| formula | system | functional | remark | result |
|---|---|---|---|---|
| CH3C(CH2)CH2 on the mixed aluminum/scandium-terminated Al3Sc (111) surface | - | RPBE//rev-vdW-DF2 | the same calculation in rev-vdW-DF2 missed its lab check | ΔEf [CH4(g)/H2(g) reference] 4.20 eV |
| TiO2 (anatase, (101) surface, no adsorbates) | ordered monolayer of the amine C6H7N (R-NH2 → RNH2*, R = phenyl), molecules packed at 2.58 per nm², 1 to a cell | r2SCAN+rVV10 on rev-vdW-DF2 geometries | not checked against measurements | energy of reaction per attached molecule starting from the unfunctionalised substrate and the gas (negative if downhill) -1.53 eV |
| monoclinic hafnium(IV) oxide | copper substituting for hafnium (Cu_Hf), charge 0, spin 1/2, about C1 symmetry, nucleus: Hf with 7 O at 2.04 to 2.24 Å, 2.09 Å from the atom with the most spin | HSE06 hybrid DFT | hardly checked against measurements for such a metal; a lower, rearranged state exists; the isotropic part lacks core polarization | isotropic hyperfine coupling constant of ¹⁷⁷Hf -20.3 MHz; ¹⁷⁷Hf anisotropic hyperfine parameter b (A∥ = a + 2b) -0.79 MHz |
| Si36F8O68 model of FSG (SiOF) containing 7 atom % F | reaction Si-F + HCl → Si-Cl + HF of one molecule with one Si-F bond, local geometry of one 1.58 Å bond selected for an energetically low transition state: target Si 1.58 Å from its F and 1.61, 1.61 and 1.61 Å from its three O, outgoing F linked to 1 Si | rev-vdW-DF2 on r2SCAN+rVV10 geometries | not checked against measurements; the glass is a bond-switching model | initial-state energy (molecule next to the bond) referenced to the free gas and the bare glass -0.34 eV |
| gas-phase reaction AlMe2(NHMe) → AlHMe2 + HN=CH2 | - | transition-state theory on ωB97M(2)//PBE0-D3(BJ) | not checked against measurements; the saddle lies below the separated products | log10 of the HPL rate constant k∞ in s⁻¹ at 200 °C -6.4; log10 of the HPL rate constant k∞ in s⁻¹ at 300 °C -3.1; log10 of the HPL rate constant k∞ in s⁻¹ at 400 °C -0.7 |
| gas-phase reaction Mo(CH2CHCH2)4 → Mo(CH2CHCH2)3 + CH2CHCH2 | - | a collision-limit estimate on CCSD(T)//PBE0-D3(BJ) with Lindemann falloff | not checked against measurements; the program warned about an electronic state | log10(k_max / s⁻¹) at 300 °C in 100 Pa N2, with k_max an upper bound on the rate constant 1.1 |
| w-AlN:In with In at 16.7% of cation sites | (0001) film with εxx = εyy = 0% in the film plane, one Al40In8N48 SQS supercell, all dipoles reversed together via the layered hexagonal structure | DFT (PBEsol) | not checked against measurements | transition-state energy for polarization switching, relative to the initial polar state 474.0 meV per formula unit; end-point energy difference of the switching path (final minus initial) at fixed dopant arrangement 0.2 meV per formula unit; spontaneous polarisation along c, taken as half the switched charge 129.9 μC/cm² |
| reaction Ru(chd)(CO)3* → Ru(chd)(CO)2* + CO* on Ru/Si-terminated CsCl-type RuSi(110) | chd: 1,3-cyclohexadiene | RPBE//rev-vdW-DF2 | DFT didn't follow the whole path; the saddle is mainly another motion than the bond's breaking | ETS relative to the gas-phase reactant 0.89 eV |
| tetragonal (P4mm) BaTiO3(001) sandwiched between MoO2-terminated SrMoO3(001) electrodes under short-circuit conditions | monodomain ferroelectric of 17 cation planes with BaO terminations, cubic-perovskite-type SrMoO3 epitaxially strained to it, atomically sharp interfaces | TASK on r2SCAN+rVV10 geometries | the same calculation in HSE06 missed its lab check; carriers spilled into the film in r2SCAN+rVV10, so barriers and fields reflect a pinned band edge, not the interface | n-type Schottky barrier with polarisation pointing away from the interface 0.30 eV; Schottky barrier for electrons ΦBn (P toward the contact) -0.34 eV; EF − EV at the interface that the polarisation points away from 2.30 eV; hole barrier height for polarization directed toward the interface 2.94 eV |
| Si32C16O48H32 supercell representing OSG (SiCOH) with one CH2 bridge per three oxygen bridges | reaction Si-C + H2O → Si-OH + H-C of one molecule with one Si-C bond, at a typical Si–C linkage of 1.87 Å, target Si bonded to 2 O and 2 C, leaving C to 2 H and 2 Si, with Si–C–X angles of 108°, 108° and 120° | rev-vdW-DF2 on r2SCAN+rVV10 geometries | the same calculation in r2SCAN+rVV10 missed its lab check on reaction energies; the glass is a bond-switching model | E(product) − E(empty glass) − E(free molecule) -0.27 eV |
| reaction of [Cu(H2O)6]²⁺ with C2H4NO2⁻ in water to give [Cu(C2H4NO2)(H2O)4]⁺ and 2 H2O | ligand, in any protonation state: glycinate | r2SCAN-D4/SMD//B3LYP-D4 with 12 explicit outer waters | the same calculation in ωB97M-V/SMD missed its lab check; the method's mean absolute error on like measurements is 1.9 log units | log stability constant (log₁₀ K) at 25 °C 11.5 |
| w-ZnO:Mg with Mg at 66.7% of cation sites | (0001) film, -2% biaxial strain, one Mg32Zn16O48 SQS, single-domain | r2SCAN+rVV10 | not checked against measurements | elastic constant C11 215 GPa; elastic constant C12 124 GPa; elastic constant C13 105 GPa; elastic constant C33 216 GPa; elastic constant C44 43 GPa |